ordered W₀.₅Mo₀.₅Se₂ (space group P6̄m2, hexagonal) | rVV10 | volume 21.4 A^3/atom